Within r2SCAN+rVV10, the reaction N-SiH2Cl* + N → N-SiHCl* + NH (hydrogen abstraction by a radical; following N-H* + SiH2Cl2 → N-SiH2Cl* + HCl; the grafted Si is bonded to one NH of the surface) on β-Si3N4(0001) surface with 6.0 NH2/nm² and 6.0 NH/nm² (1.50 nm² supercell) (remark: charges from the smooth valence density) is found to have an effective Bader charge at the TS geometry of the Si atom taking part in the reaction of 2.38 e, an effective Bader charge at the TS geometry of the H atom taking part in the reaction of -0.06 e and an effective Bader charge at the TS geometry of the N atom taking part in the reaction of -0.26 e.
Within r2SCAN+rVV10, the reaction F* + SiF3* → SiF4 (ligand's removal by a reducing agent's fragment; following SiF4 → SiF3* + F*; the grafted Si is bonded to three Ta of the surface) on bare Ta(110) (1.23 nm² cell) is found to have a Bader atomic charge Q(Si) of the reacting atom in the transition-state structure of 1.94 e.